gaseous RhCl2, name: rhodium dichloride by PBE0-D3(BJ)//ωB97X-D3(BJ) (remark: not checked against measurements) -> vertical ionization potential 10.00 eV, EA (vertical) 3.08 eV, adiabatic electron affinity (AEA) 3.18 eV, vertical photodetachment energy of the anion 3.33 eV
non-crystalline In-Ga oxide of metal composition In:Ga = 3:1, Ga atom (bonded to 4 O; 3.69 Å from the defect) at interstitial H (charge -1; as a hydroxyl; nearest metals In at 2.7 Å, In at 2.7 Å, In at 2.7 Å, Ga at 2.8 Å and In at 3.2 Å) by r2SCAN (remark: such values missed their lab check; a learned potential made the glass; metals trap two of the electrons, and in HSE06 such forms are almost never as stable as charge +1; includes a lasting rearrangement of the glass) -> quadrupole interaction constant C_Q of the ⁷¹Ga nucleus 11.6 MHz, EFG asymmetry parameter η 0.48
Al₃Lu (Pm3̄m), Lu_Al–V_Al defect complex by r2SCAN + transition-state theory with r2SCAN vibrations (remark: this method missed its lab check on diffusion in compounds) -> log10(D_defect / cm² s⁻¹) at 300 °C -12.1
initially clean Si(100)-p(2×2) (asymmetric dimers) with 6.8 HF/nm² added, recoil ejection of F from the surface, kick along the outward normal to the F atom, which has 1 F-Si bond to the surface and is outermost, 1.18 nm² cell at 0 K, one trajectory after a recoil of 8.629 eV by r2SCAN molecular dynamics -> magnetisation integrated within the F's atomic spheres at t = 75.25 fs 0.59 μ_B
amorphous multicomponent oxide with In, Ga and Zn cations in a mole ratio of 2:1:2, O atom (bonded to 2 In and 1 Zn; to 2 In and 2 Zn without the defect; 3.78 Å from the defect) at interstitial H (charge +1; as a hydroxyl; nearest metals Zn at 2.5 Å, Zn at 2.5 Å, Zn at 2.5 Å, In at 2.6 Å and In at 2.7 Å) by HSE06 on r2SCAN geometries (remark: such values missed their lab check; a learned potential made the glass; the structure isn't a minimum in HSE06) -> ¹⁷O quadrupolar coupling constant C_Q 2.29 MHz
abstraction reaction GeCl₄ + SiH₃ → GeCl₃ + SiH₃Cl in the gas phase by PBE0-D3(BJ)//ωB97X-D3(BJ) (remark: the same calculation in ωB97M-V missed its lab check on activation energies) -> H(TS) − H(separated reactants) at 298 K on the doublet (S = 1/2) surface 8.2 kJ/mol
reaction Pt(MeCp)(CH3)2* → Pt(MeCp)(CH3)* + CH3* on Si-terminated PtSi(011) (axes b < a < c) by rev-vdW-DF2 (remark: this method puts whole depositions too far uphill) -> ΔEr (each adsorbed species calculated separately) -1.16 eV
reaction Rh(C2H4)2(Cp)* → Rh(cyclo[CCHCHCHCH])(C2H4)2* + H* on Rh(111) precovered with 12.7 H per nm², 1.57 nm² cell by rev-vdW-DF2 (remark: this method missed its lab check on clean surfaces' barriers; any barrier to entering the layer is left out) -> transition-state energy referenced to the vapor-phase reactant -0.65 eV
W native oxide, modeled as a-WO₃ with 4.1 OH/nm², bis(cyclopentadienyl)dihydridomolybdenum adsorbed, 1.46 nm² cell by transition-state theory on optB88-vdW//r2SCAN+rVV10 (remark: not checked against measurements; one patch of a glass that a learned potential made) -> Arrhenius Ea for molecular desorption at 250 °C 1.35 eV, log10 of the rate constant for non-dissociative desorption in s⁻¹ at 150 °C 1.5, log10 of the rate constant for non-dissociative desorption in s⁻¹ at 250 °C 4.6, log10 of the rate constant for non-dissociative desorption in s⁻¹ at 350 °C 6.7, log10 of the rate constant for non-dissociative desorption in s⁻¹ at 450 °C 8.2
free-standing (1̄11) slab of monoclinic (P21/c) Hf₀.₅Zr₀.₅O₂ with 5 cation layers, Hf and Zr in alternate planes, with 1 HF taken up on each face per 44 Å² cell by one-shot HSE06 on r2SCAN+rVV10 orbitals and geometries (remark: not checked against measurements; sensitive to the arrangement of H; the k-mesh can miss a band edge) -> ionization energy of the surface with the higher vacuum level 7.64 eV, ionization energy of the surface with the lower vacuum level 7.56 eV, electron affinity of the surface with the higher vacuum level 2.02 eV, electron affinity (E_vac − EC), lower-E_vac surface 1.94 eV, theoretical energy gap (counting any surface states) 5.6 eV
amorphous multicomponent oxide with In, Ga and Zn cations in a mole ratio of 1:3:6, O atom (neighbours Ga at 1.78 Å (which has 4 O), Ga at 1.80 Å (4 O), Zn at 2.16 Å (5 O)), defect-free, quenched sample 2, 1 eV broadening, energy scale calibrated to ZnO's measured peak by LAK with a full core hole on r2SCAN geometries (remark: such values missed their lab check; a learned potential made the glass) -> rising-edge energy at 0.25 Mb in the O K-edge absorption spectrum 532.38 eV, spectral centroid Ec of the oxygen K-edge absorption in the range 528 to 548 eV 539.13 eV, O K-edge XANES peak energy (peak 1 of 4) 534.2 eV, O K-edge XAS peak position (peak 2 of 4) 537.0 eV, energy position of peak 3 of 4 in the O K-edge absorption spectrum 539.8 eV, O K-edge XANES peak energy (peak 4 of 4) 546.3 eV
α-cristobalite SiO₂(101) surface with 2.4 OSi(CH3)3 and 2.4 OH groups per nm², Cl atom (bonded to Hf; accepting an H bond from O; one of 4 alike) of intact adsorbed HfCl4, coverage 0.61 per nm² by PBEsol ΔSCF on r2SCAN+rVV10 geometries (remark: its lab check passed, but had no case like this; one of several forms of this termination) -> Cl 2p3/2 core-electron binding energy (CEBE) from the adsorbate-free substrate's vacuum level on a scale anchored to one measured line 204.09 eV
reaction of HF with SiF(GeH₃)₃ in water to give SiF₂(GeH₃)₂ and GeH₄, undissociated molecules at 1 mol/L in pure water, no explicit solvent by r2SCAN-D4/SMD//B3LYP-D4 (remark: checked against only a few measurements; the continuum hydrates HF too weakly) -> reaction Gibbs energy ΔrG at 25 °C -114.2 kJ/mol
amorphous multicomponent oxide with In, Ga and Zn cations in a mole ratio of 3:1:2, In atom (neighbours O at 2.05, 2.10, 2.11, 2.19 and 2.21 Å; nearest metal Zn at 2.98 Å; 5.01 Å from the defect) at an O vacancy holding one H (charge 0; as H on metal; the missing O was bonded to 3 In and 1 Ga; nearest metals In at 2.0 Å, Ga at 2.1 Å, In at 2.2 Å, In at 2.3 Å and Zn at 3.2 Å) by r2SCAN (remark: not checked against measurements; a learned potential made the glass; it may ionize in a larger cell; this method's Ga and In couplings were 30 to 70% too small in two measured radicals; the isotropic part lacks core polarization; this form is never the stable one in HSE06) -> ¹¹⁵In Fermi contact hyperfine coupling 74.2 MHz, ¹¹⁵In HFCC (smallest-magnitude principal component) 72.1 MHz, ¹¹⁵In hyperfine interaction along the principal axis of second-strongest coupling 72.4 MHz, ¹¹⁵In hyperfine interaction along the principal axis of strongest coupling 78.0 MHz
gas-phase dissociative ionization e⁻ + BMe(OiPr) → B(OiPr) + CH3⁺ + 2 e⁻ by CCSD(T)//ωB97X-D3(BJ) (remark: not checked against measurements) -> minimum energy thermochemically required for the reaction at 0 K 12.09 eV
melt-quenched amorphous InGaZnO₄ (quench rate 270 K/ps), O atom (bonded to 1 In and 2 Zn at 1.89 to 2.09 Å), defect-free, quenched sample 2 by HSE06 on r2SCAN geometries (remark: such values missed their lab check; a learned potential made the glass) -> ¹⁷O quadrupolar coupling constant C_Q 1.81 MHz
gas-phase dissociation MgCp2 → MgCp + Cp by B2GP-PLYP-D3(BJ)//ωB97X-D3(BJ) (remark: not checked against measurements) -> BDE at 0 K 3.48 eV
pristine Ru(0001), reaction MoCp2H2 → MoH(C5H5)2* + H* (MoCp2H2 = bis(cyclopentadienyl)dihydridomolybdenum), 1.01 nm² cell by optB88-vdW//r2SCAN+rVV10 (remark: r2SCAN+rVV10 missed its lab check on barriers; a higher saddle may lie on the way; a lower path may exist; a structure isn't fully relaxed) -> TS energy relative to separated reactants -1.99 eV
TiAl3-type TaNi₃, r2SCAN structure by r2SCAN -> specific Sharvin conductance, (001) plane 0.521 ×10¹⁵ S/m², specific Sharvin conductance, (100) plane 0.552 ×10¹⁵ S/m², specific Sharvin conductance, (110) plane 0.600 ×10¹⁵ S/m², specific Sharvin conductance, (101) plane 0.545 ×10¹⁵ S/m², specific Sharvin conductance, (111) plane 0.591 ×10¹⁵ S/m²
clean Si-Co-Si trilayer-terminated CoSi₂(111), Cl atom (bonded to Si and Co of the surface) of reacted InCl3 (split into Cl2In (on Co and Si) and Cl (on Co and Si)), coverage 0.91 per nm² by PBEsol ΔSCF on r2SCAN+rVV10 geometries (remark: its lab check passed, but had no case like this; other products may be lower) -> binding energy of the Cl 2p3/2 photoemission line (zero at the Fermi level, calibrated using one measured line) 198.85 eV
RhAl (Pm3̄m), ruthenium on an aluminum site at an antiphase domain boundary lying on (110), with a shift of 1/2[1-11], after sliding sideways from the ideal structure by r2SCAN -> magnetic moment of Ru at the site nearest the fault plane 1.50 μ_B, magnetic moment of Ru far from the fault 1.96 μ_B
amorphous multicomponent oxide with In, Ga and Zn cations in a mole ratio of 2:1:1, H atom (of a hydroxyl; nearest O at 1.005 and 1.66 Å; its O has In at 2.13 Å (which has 5 O), In at 2.13 Å (6 O), In at 2.53 Å (3 O)) at interstitial H (charge -1; as a hydroxyl; nearest metals In at 2.6 Å, In at 2.6 Å, Ga at 2.6 Å, In at 3.0 Å and In at 3.1 Å) by r2SCAN (remark: such values missed their lab check, which had only other elements; a learned potential made the glass; it may ionize in a larger cell; metals trap two of the electrons, and in HSE06 such forms are almost never as stable as charge +1; includes a lasting rearrangement of the glass) -> electric quadrupole coupling constant C_Q of the ²H nucleus 0.183 MHz, EFG asymmetry parameter η 0.05
CH3NCH adsorbed on Si-terminated TaSi2(10-12) by r2SCAN+rVV10//rev-vdW-DF2 (remark: the same calculation in rev-vdW-DF2 missed its lab check) -> energy of formation from CH₄(g), NH₃(g) and H₂(g) 1.86 eV
Mg + Ta system (two neutral atoms in free space), lowest electronic state found, relative to the separate atoms by scalar-relativistic LDA (remark: not checked against measurements) -> interaction energy ΔE_int at 0.25 Å 8321.6 eV, interaction energy ΔE_int at 0.3 Å 5284.4 eV, interaction energy ΔE_int at 0.35 Å 3511.1 eV, interaction energy ΔE_int at 0.4 Å 2432.9 eV, interaction energy ΔE_int at 0.45 Å 1736.8 eV, interaction energy ΔE_int at 0.5 Å 1260.6 eV
the aqueous oxidation of the Si-Sn bond of SiH2(OH)-SnH3 (a cluster model of SiGeSn) by HO2⁻, 3 further explicit waters, etchant at 1 mol/L, multistep oxidation by r2SCAN-D4/SMD//B3LYP-D4 (remark: this method missed its lab check) -> Gibbs energy of activation at 25 °C taken as the largest increase from the reactants or any preceding minimum 36.0 kJ/mol, common logarithm of the transition-state theory (TST) rate per bond per second in 1 molar etchant at 25 °C 6.5
Y + Pd system (two neutral atoms in free space), lowest electronic state found, spin-unrestricted by scalar-relativistic r2SCAN -> expectation value of the S² operator with the atoms 0.7 Å apart 3.76, expectation value of the S² operator with the atoms 0.8 Å apart 0.77, expectation value of the S² operator with the atoms 0.9 Å apart 0.77, expectation value of the S² operator with the atoms 1 Å apart 0.77, expectation value of the S² operator with the atoms 1.1 Å apart 0.77, expectation value of the S² operator with the atoms 1.2 Å apart 0.76
CH2NH adsorbed on Ni/Si-terminated NiSi(010) (axes b < a < c) by r2SCAN+rVV10//rev-vdW-DF2 (remark: the same calculation in rev-vdW-DF2 missed its lab check on binding energies) -> free energy of adsorption with harmonic vibrational contributions at 200 °C and 10 Pa -1.49 eV, free energy of adsorption with harmonic vibrational contributions at 300 °C and 10 Pa -1.22 eV, free energy of adsorption with harmonic vibrational contributions at 400 °C and 10 Pa -0.94 eV
Gd,F-codoped monoclinic Hf₀.₅Zr₀.₅O₂ (P21/c) with Gd on 6.25% of cation sites and F on 3.12% of anion sites, stress-free, one quasi-random Hf15Zr15Gd2O62F2 cell by r2SCAN+rVV10 -> effective CN of O 3.4, average length of bonds to O 2.140 Å, effective CN of F 2.8, average length of bonds to F 2.213 Å
gaseous SbI2, name: antimony diiodide by binary-encounter-Bethe (BEB) theory on Hartree-Fock orbitals with an ωB97M-V threshold (remark: not checked against measurements) -> maximum of the total ionization cross section σ_ion(E) for electron collisions 15.3 Å², electron energy at the peak of the ionisation cross section 52 eV
CH₃F(a) → CH₃(a) + F(a) on the Al-terminated (110) face of Al₃Ta by harmonic transition-state theory on rev-vdW-DF2 (remark: this method missed its lab check on barriers) -> log10(kf/s⁻¹) at 200 °C 8.8, log10(kf/s⁻¹) at 300 °C 9.5, log10(kf/s⁻¹) at 400 °C 10.0, base-10 logarithm of the per-site reverse rate constant in s⁻¹ at 300 °C and unit coverages -10.1, log10 γ at 300 °C, γ = reaction probability per gas-surface collision -3.0
anti-CdI2-type Ag₂F, r2SCAN structure by r2SCAN + Boltzmann transport with a constant relaxation time (remark: this method missed its lab check on Hall coefficients for a constant mean free path; so anisotropic that a polycrystal's value can lie far from the mean) -> weak-field ordinary Hall coefficient at 295 K with the magnetic field along the a axis -5.88 ×10⁻¹⁰ m³/C, 295 K low-field ordinary Hall coefficient (B along c, electrons negative, holes positive) -2.86 ×10⁻¹⁰ m³/C, directionally averaged low-field Hall coefficient R0 at T = 295 K -4.87 ×10⁻¹⁰ m³/C
amorphous Al₂O₃ surface with an OH density of 7.2 nm⁻², tricarbonyl(trimethylenemethane)ruthenium adsorbed on a full inhibitor layer of aniline (bound by aniline + OH* → C6H6N* + H2O; 4.5 per nm²), 1.11 nm² cell by transition-state theory on optB88-vdW//r2SCAN+rVV10 (remark: not checked against measurements; one patch of a glass that a learned potential made; the slab has a lower form; with estimated vibrations) -> log10 of the rate constant for non-dissociative desorption in s⁻¹ at 150 °C 11.5, log10 of the rate constant for non-dissociative desorption in s⁻¹ at 250 °C 12.7